DFT results

DFT (PBEsol) run on OH-covered monoclinic HfO2(-111) (2.3 terminal OH nm⁻², 2.3 bridging OH nm⁻²), band of the Hf-O stretch of OH bonded to Hf (3 modes per cell), 1.3 nm² supercell (remark: such values missed their lab check in r2SCAN+rVV10) finished: intensity-weighted mean harmonic frequency = 512 cm⁻¹
DFT (PBEsol) run on (0001) surface of β-Si3N4 bearing 6.0 NH2 and 6.0 NH per square nanometer, band of the twist of CH2 bonded to C and N (mixed with the rock of CH3 bonded to C; one mode per cell) at the reacting site after the step N-Hf(NH2)(NEtMe)2* + NH3 → N-Hf(NH2)2(NEtMe)* + HNEtMe (earlier: Hf(NEtMe)4 binds at N-H and loses NEtMe as HNEtMe, then NH3 replaces the grafted group's NEtMe with NH2, releasing HNEtMe), 1.5 nm² supercell (remark: such values missed their lab check in r2SCAN+rVV10; the product may have lower forms) finished: harmonic normal-mode frequency = 1231 cm⁻¹
r2SCAN+rVV10 run on α-cristobalite SiO2(101) surface with 4.9 single silanol groups per nm², band of the antisymmetric Si-O stretch of O bonded to two Si and Y (one mode per cell) at the reacting site before the step Y-O-H* + HfCl4 → Y-O-HfCl3* + HCl (earlier: YCp3 binds at O-H and loses Cp as CpH, then H2O replaces the grafted group's Cp with OH, releasing CpH (twice)), 1.6 nm² supercell (remark: such values missed their lab check in r2SCAN+rVV10; one OH had gained or lost an atom beforehand, which the equation doesn't show; noisy force constants) finished: harmonic normal-mode frequency = 1057 cm⁻¹, harmonic wavenumber ν̃ of the deuterated analogue (D instead of H) = 1055 cm⁻¹
DFT (PBEsol) run on Si(100)-(2×1), with one OH and one H on each dimer, and every OH on the same side of the row, band of the Hf-O stretch of O bonded to Hf and Si (mixed with the motion of the slab's own bonds; Si-O stretch of O bonded to Hf and Si; one mode per cell) at the reacting site after the step O-H* + Hf(NEtMe)4 → O-Hf(NEtMe)3* + HNEtMe, 1.2 nm² cell (remark: the product may have lower forms) finished: harmonic normal-mode frequency = 457 cm⁻¹
rev-vdW-DF2 run on Ir(111) surface with a (2×2) overlayer of O in fcc hollows at 0.25 ML coverage, band of the skeletal bend at C bonded to three C and Ru (mixed with the skeletal bend at CH2 bonded to two C; the highest in wavenumber of 4 such; one mode per cell) at the reacting site after the step Ru(EtCp)2 → C14H17Ru* + H* (Ru(EtCp)2 dissociates at a C-H bond of an ethyl's CH3), 1.0 nm² supercell (remark: such values missed their lab check in r2SCAN+rVV10; the product may have lower forms) finished: harmonic normal-mode frequency = 713 cm⁻¹
rev-vdW-DF2 run on clean Ru(0001), band of the Ru-C stretch of CH bonded to two C and Ru (one mode per cell) at the reacting site after the step RuCp2 → C10H9Ru* + H* (RuCp2 dissociates at a C-H bond of a ring), 1.0 nm² supercell (remark: such values missed their lab check in r2SCAN+rVV10; the product may have lower forms) finished: harmonic normal-mode frequency = 369 cm⁻¹
r2SCAN meta-GGA run on Ge, B–F defect pair (B(Ge)–F(i)), at the measured lattice, charge 0, Cs symmetry, local vibrational mode: the 3rd highest of 4 finished: mode frequency (harmonic) = 573 cm⁻¹, harmonic vibrational frequency (64-site supercell, single k-point) = 555 cm⁻¹, harmonic vibrational frequency with the defect's ¹¹B replaced by ¹⁰B = 598 cm⁻¹
rev-vdW-DF2 run on clean Mo(110), band of the symmetric Mo-O stretch of OH bonded to three Mo (one mode per cell) at the reacting site after the step H2O → OH* + H* (H2O dissociates at a bond to H), 1.1 nm² supercell (remark: such values missed their lab check in r2SCAN+rVV10; the product may have lower forms) finished: harmonic normal-mode frequency = 441 cm⁻¹
HSE06 at r2SCAN's lattice run on AlN, Ga–N defect pair (Ga(Al)–N(i)), charge +3, C1 symmetry, local vibrational mode: the only one, mainly a stretch of N-N (remark: the structure may be metastable in r2SCAN) finished: mode frequency (harmonic) = 2335 cm⁻¹
r2SCAN meta-GGA run on CdTe, F–vacancy defect pair (F(Te)–v(Cd)), charge -1, Cs symmetry, local vibrational mode: the 2nd highest of 2 finished: mode frequency (harmonic) = 196 cm⁻¹, harmonic vibrational frequency (64-site supercell, single k-point) = 200 cm⁻¹
PBEsol at r2SCAN's lattice run on alpha-Al2O3, C–C defect pair (C(O)–C(O)), charge +1, C1 symmetry, local vibrational mode: the only one, mainly a stretch of C-C (remark: its lab check passed, but had no case like this) finished: mode frequency (harmonic) = 1510 cm⁻¹